Calculated properties

| formula | space group | case | theory | remark | result |
|---|---|---|---|---|---|
| iPrOH adsorbed on Si(110), with one H on each top Si atom | - | molecularly adsorbed at 0.80 per nm² | RPBE-D3//r2SCAN+rVV10 | not checked against measurements | ΔE_ads (negative means binding) -0.27 eV |
| A-lanthana | - | complex of interstitial H and interstitial H (H_i–H_i), charge-state-specific ground-state geometry | DFT (r2SCAN) | the pair may not be bound; not checked against measurements | P_min (q = -2, EF at VBM), lowest principal value of the elastic dipole tensor Pij (P > 0 for expansion) 0.6 eV; intermediate principal component of the defect elastic dipole in charge state -2, Fermi energy at the valence-band maximum, positive for a defect that expands the host 10.9 eV; maximum eigenvalue of the elastic dipole tensor Pij for q = -2 and EF = E_VBM (positive = expansive) 12.3 eV |
| β-gallium(III) oxide | C2/m | complex of a native O interstitial and Si replacing Ga (O_i–Si_Ga), charge-state-specific ground-state geometry | hybrid DFT (HSE06) | not checked against measurements | P_min (q = -1, EF at VBM), lowest principal value of the elastic dipole tensor Pij (P > 0 for expansion) 3.7 eV; intermediate principal component of the defect elastic dipole in charge state -1, Fermi energy at the valence-band maximum, positive for a defect that expands the host 8.6 eV; maximum eigenvalue of the elastic dipole tensor Pij for q = -1 and EF = E_VBM (positive = expansive) 9.6 eV |
| antipolar orthorhombic Pbca HfO2 with an uncompensated oxygen-vacancy concentration of 1.56% of O sites | - | Hf32O63 cell, energetically most favorable orientation of this phase when held to the polar phase's (001) plane at +2% equibiaxial strain | r2SCAN+rVV10 | - | effective coordination number of Hf 6.7; average bond distance of Hf to its bonded neighbors 2.146 Å; effective coordination number of O 3.4; average bond distance of O to its bonded neighbors 2.144 Å |
| interstitial O at the Σ3 (112)[1-10] symmetric tilt grain boundary in fluorite CoSi2 | - | 1.04 nm² per solute atom | DFT (r2SCAN) | not checked against measurements | E_seg at the most stable site, relative to a bulk CoSi2 interstitial site (negative = bound) -1.28 eV |
| Al(CH3)Cl2 on Ni(111) | - | - | RPBE//rev-vdW-DF2 | the same calculation in rev-vdW-DF2 missed its lab check; a bond is so stretched that an adsorbate may be little more than its pieces; some starts fell apart, so it may be short-lived | binding energy to the surface (negative if bound) -0.52 eV; formation energy ΔEf with respect to solid aluminum and gaseous CH4, HCl and H2 -1.94 eV |
| two-atom system of uncharged H and Sb in free space | - | lowest state found, head-on (180° c.m. scattering), c.m. energies | scalar-relativistic MP2 | not checked against measurements | minimum internuclear distance at a collision energy of 1000 eV 0.204 Å; minimum internuclear distance at a collision energy of 3000 eV 0.109 Å |
| GaN(10-10), with one NH2 on each top Ga and one H on each top N | - | reaction N-H* + SiMe3(NMe2) → N-SiMe3* + HNMe2 (first ligand exchange), 0.99 nm² cell | r2SCAN+rVV10 | - | transition-state interatomic distance of the H–N bond made in the reaction 1.17 Å; transition-state interatomic distance of the Si–N bond made in the reaction 2.22 Å; d(N–H) at the TS (bond cleaved) 1.42 Å; d(Si–N) at the TS (bond cleaved) 1.93 Å; lower bound on ν‡ (imaginary mode, absolute value) 741 cm-1 |
| post-reaction complex of the ligand exchange NbF5 + Zn(C2H5)2 → Nb(C2H5)F4 + Zn(C2H5)F in the gas phase | - | in the singlet electronic state | ωB97X-D3(BJ) | - | entropy relative to the separated reactants at 298 K and 1 bar -165.4 J/(mol K); fluorine–zinc interatomic distance (shorter additional reactant–reactant bond) 2.13 Å; Mayer bond order of the shorter additional F-Zn bond between the two reactants 0.22; r(F-Zn) for the longer additional inter-reactant bond 2.16 Å; bond order (Mayer) of the longer extra fluorine–zinc bond joining the two reactants 0.21; overall charge on the first reactant's atoms by Hirshfeld (stockholder) partitioning -0.26 e |
| the gas-phase dissociation FeH(CO)⁺ → Fe(CO) + H⁺ | - | - | ωB97M-V//ωB97X-D3(BJ) | not checked against measurements; a ground state's spin is unsure | dissociation energy (T = 0 K) 9.08 eV |
| hydrolysis of the Si–C bond of Si(OSiH3)3-CH3 (a low-k organosilicate cluster model) in aqueous solution | - | 3 additional explicit water molecules, pure water, associative mechanism | ωB97M-V/C-PCM//B3LYP-D4 | this method missed its lab check; a structure keeps a stray imaginary mode | G(adduct intermediate) − G(separated reactants) at 25 °C 109.0 kJ/mol |
| amorphous 10:1:1 indium-gallium-zinc oxide | - | O atom (bonded to 2 In and 1 Ga; 3.64 Å from the defect) at an O vacancy holding one H (charge +1; as H on metal; the missing O was bonded to 4 In; nearest metals In at 2.0 Å, In at 2.3 Å, In at 2.6 Å, In at 2.7 Å and Ga at 3.4 Å) | LAK on r2SCAN geometries | such values missed their lab check; a learned potential made the glass | ¹⁷O quadrupole coupling constant (C_Q) 4.10 MHz |
| amorphous SiO2 with 4.1 OH/nm² | - | reaction O-H* + Zr(NMe2)4 → O-Zr(NMe2)3* + HNMe2 (Zr(NMe2)4 = tetrakis(dimethylamido)zirconium) at a full inhibitor layer of acetic acid (bound by AcOH + OH* → C2H3O2* + H2O; 3.4 per nm²), surface cell area 1.45 nm², p = 10 Pa | transition-state theory on optB88-vdW//r2SCAN+rVV10 | not checked against measurements; from a constrained structure, not a true saddle; one patch of a glass that a learned potential made; the slab has a lower form; with estimated vibrations | log10 of the net rate per site in s⁻¹ at 150 °C, for this reaction in the absence of competing ones -3.7; log10 of the net rate per site in s⁻¹ at 250 °C, for this reaction in the absence of competing ones -4.0; log10 of the net rate per site in s⁻¹ at 350 °C, for this reaction in the absence of competing ones -4.2 |
| bare Cu(111) | - | reaction [C4H9O3P]H* + Hf(NMe2)4 → [C4H9O3P]Hf(NMe2)3* + HNMe2 (Hf(NMe2)4 = tetrakis(dimethylamido)hafnium) at a full inhibitor layer of butylphosphonic acid (bound by BuPO3H2 → PC4H10O3* + ½ H2; 5.4 per nm²), 1.48 nm² cell, gas at 10 Pa | transition-state theory on optB88-vdW//r2SCAN+rVV10 | not checked against measurements; from a constrained structure, not a true saddle; with estimated vibrations | Arrhenius parameter Ea for the rate constant from the adsorbed state at 250 °C 2.61 eV; log10 k_fwd (k_fwd in s⁻¹, adsorbed reactant) at 250 °C -15.2; log10 of the reactive sticking coefficient at 250 °C -28.2 |
| vacuum-separated Hf0.5Zr0.5O2 (111) slab containing 5 cation layers and constructed from the monoclinic structure (space group P21/c) | - | Hf/Zr alternating plane by plane, εxx = εyy = +1.5%, unpassivated | r2SCAN+rVV10 | not checked against measurements | avg. cation Bader charge, cation layer no. 1 from surface, avg. of both faces 2.62 e; avg. cation Bader charge, cation layer no. 2 from surface, avg. of both faces 2.67 e; avg. cation Bader charge, cation layer no. 3 from surface, avg. of both faces 2.66 e |
| gas-phase reaction Ru2Cl8 → 2 RuCl4 | - | - | ωB97M(2)//PBE0-D3(BJ) | not checked against measurements; a ground state's spin is unsure | dissociation enthalpy (T = 298 K) 97.9 kJ/mol |